Calculated properties

Within RPBE on rescaled r²SCAN geometries, interstitial Cl diffusion in iridium(IV) oxide (#136) (at rest Cl takes a site of O and pushes that atom out) (remark: not checked against measurements; an unconverged hop may be higher; a lower path may have been missed; reaching this path from the most stable site may cost more) is found to have a migration barrier for 3D diffusion without ZPE correction of 1.07 eV and an energy barrier to diffusion in 3D with zero-point vibrational energy from r2SCAN of 1.06 eV.
An O atom (bonded to 3 Ga and 1 Zn; 3.22 Å from the defect) at an O vacancy (charge +2; the missing O was bonded to 1 In, 2 Ga and 1 Zn; nearest metals Ga at 1.9 Å, Zn at 2.2 Å, In at 2.3 Å, Ga at 2.4 Å and Ga at 3.5 Å) in amorphous In-Ga-Zn-O (In:Ga:Zn = 1:4:1) was studied in LAK on r²SCAN geometries (remark: such values missed their lab check; a learned potential made the glass; includes a lasting rearrangement of the glass), where its ¹⁷O quadrupole coupling constant (C_Q) equals -2.83 MHz.
An O atom (bonded to 4 In at 2.11 to 2.24 Å) (the lower in coupling of 2 such) in amorphous indium-zinc oxide (2:1 In:Zn) (defect-free, quenched sample 7) was studied in LAK on r²SCAN geometries (remark: such values missed their lab check; a learned potential made the glass), where its ¹⁷O quadrupole coupling constant (C_Q) equals 1.44 MHz.
A Sr_{Ga} center in ordered Ga0.875Al0.125As (#216) (an ordered alloy, on the 24g site with 4 As neighbours at a mean 2.46 Å) was studied in DD-RSH-CAM, where its nearest-neighbour distance dNN of Sr (neighbour: As), charge 0 equals 2.82 Å, its Sr off-site displacement, q = 0 equals 0.88 Å, its nearest-neighbour distance dNN of Sr (neighbour: As), charge -1 equals 2.83 Å and its Sr off-site displacement, q = -1 equals 0.64 Å.